Simulation summary

Calculations on gaseous AcOEt (name: ethyl acetate) with ωB97M-V//ωB97X-D3(BJ) yield a vertical ionization energy of 10.30 eV and an adiabatic ionization energy of 9.89 eV.
With DFT-r2SCAN, we obtain for interstitial N in ferroelectric LiNbO3 (space group R3c) (remark: this charge state isn't settled) a Bader charge of the N atom (defect charge +5) of 0.91 e, a Bader charge of the N atom (defect charge +2) of 0.21 e, a Bader charge of the N atom (defect charge 0) of -0.46 e, a Bader charge of the N atom (defect charge -1) of -0.73 e and a Bader charge of the N atom (defect charge -3) of -1.52 e.
With DFT-r2SCAN, we obtain for an O atom (bonded to 4 In; 3.80 Å from the defect) (the lower in coupling of 2 such) at interstitial H (charge -1; as a hydroxyl; nearest metals In at 2.9 Å, In at 2.9 Å, In at 2.9 Å, In at 3.0 Å and In at 3.0 Å) in In<sub>2</sub>O<sub>3</sub> in the amorphous phase (remark: such values missed their lab check; a learned potential made the glass; it may ionize in a larger cell; metals trap two of the electrons, and in HSE06 such forms are almost never as stable as charge +1; includes a lasting rearrangement of the glass) a quadrupole coupling C_Q of ¹⁷O of -2.22 MHz and a field-gradient asymmetry η of 0.84.
Calculations on a surface Ru atom (bonded to 2 H and 9 Ru, and to N of the adsorbate; 0.1 Å above the adsorbate-free surface's top heavy atom; one of 3 alike) beside reacted atomic N (turned into NH (with H from the slab, on Ru)) on Ru(0001) with 1 ML of H in fcc sites (coverage 0.99 per nm²) with r2SCAN on r2SCAN+rVV10 geometries (remark: other products may be lower) yield a Bader charge of Ru (ground state) of 0.32 e and a Bader charge of Ru (with the core hole, counting its charge) of -0.01 e.